Formula	Symmetry	System	Method	Remark	Result
Pd in place of one Ru atom 4.2 Å below the Ru(0001) surface	-	-	rev-vdW-DF2	-	h_Pd above the clean-surface top atomic plane -4.20 Å; off-site relaxation distance of palladium 0.01 Å; shortest d(Pd–Ru) 2.68 Å; Bader charge of the palladium atom -0.28 e; largest host-lattice atomic displacement u_max 0.03 Å
Hf0.5Zr0.5O2 (polar orthorhombic Pca2₁) doped with Zn on 9.38% of the cation sublattice and charge-balanced by vacancies on 4.69% of O sites	-	cell and ions relaxed to zero stress, single Zr15Hf14Zn3O61 SQS cell, single-domain state, 1 along the long axis, 3 along P measured from the fluorite phase	r2SCAN+rVV10	not checked against measurements; linear only in small strains	piezoelectric stress coefficient e33 -0.75 C m⁻²; piezoelectric stress coefficient e31 0.03 C m⁻²; piezoelectric stress coefficient e32 -0.93 C m⁻²; piezoelectric stress coefficient e15 0.14 C m⁻²; piezoelectric stress coefficient e24 0.70 C m⁻²
gas-phase dissociative ionization e⁻ + In(OMe)2 → In(OMe)⁺ + OCH3 + 2 e⁻	-	-	ωB97M-V//ωB97X-D3(BJ)	not checked against measurements	thermodynamic energy threshold E_thr at 0 K 9.31 eV
tantalum(III) nitride	P-6m2	WC prototype, relaxed (0001)[1-100] shear at fixed hydrostatic pressure P = 4 GPa, stress and strain referenced to the unsheared crystal at P	DFT-r2SCAN	-	lowest phonon frequency at 14% shear strain (small-supercell wavevectors, translational modes excluded, negative if imaginary) 3.30 THz
non-crystalline InGaZnO4	-	O atom (bonded to 2 In, 1 Ga and 1 Zn at 1.94 to 2.28 Å), defect-free quenched configuration #2	LAK on r2SCAN geometries	such values missed their lab check; a learned potential made the glass; the sign means little, as η is near 1	C_Q(¹⁷O) -1.82 MHz
amorphous In-Ga-Zn oxide (In:Ga:Zn = 1:3:6)	-	Zn atom (bonded to 4 O at 1.90 to 2.03 Å), defect-free, quenched sample 1	LAK on r2SCAN geometries	such values missed their lab check; a learned potential made the glass	⁶⁷Zn NQCC (C_Q) -12.6 MHz
CH3NH2* dissociation into CH3* and NH2* on Mo(321)	-	-	rev-vdW-DF2	this method missed its lab check	reaction barrier measured from the adsorbed reactant 1.15 eV; ETS − E(gas-phase reactant) -0.21 eV
step Si(OH)3(N(CH3)2) + H2O → CH3(NHCH3) + Si(OH)4 in aqueous medium	-	solutes in molecular (undissociated) form, 1 M in pure water, implicit solvation only	ωB97M-V/C-PCM//B3LYP-D4	checked against only a few measurements	change in Gibbs energy on reaction at 25 °C -57.0 kJ mol⁻¹
tin atom replacing selenium in a free-standing InSe monolayer	-	-	r2SCAN+rVV10	a lower bound, as the guest's own compounds aren't counted; not checked against measurements	formation energy of the neutral defect (In-rich, Sn from α-Sn) 1.67 eV; formation energy of the neutral defect (Se-rich, Sn from α-Sn) 2.87 eV
single Y atom on S-deficient freestanding monolayer 1H-TaS2, one S atom removed from the top surface	-	-	rev-vdW-DF2	not checked against measurements	ΔE‡ for downward passage through the sheet, relative to the landing site on the upper face 3.38 eV; out-of-plane diffusion barrier across the sheet from the bottom side, from the landing site 3.28 eV
carborundum	P6_3mc	γ-line for a rigid shift of 1/3[1-100] on the (0001) plane, polytype 6H, slip plane belonging to the glide set, 2% equibiaxial in-plane compression (strain)	LDA on r2SCAN geometries	not checked against measurements	γ_usf with in-plane atomic positions held fixed and relaxation along the plane normal 3362 mJ/m²; GSFE at full slip (normal relaxation only) 3.2 mJ/m²
gaseous BHI2	-	name: diiodoborane	ωB97M-V//ωB97X-D3(BJ)	-	vertical ionization potential 9.57 eV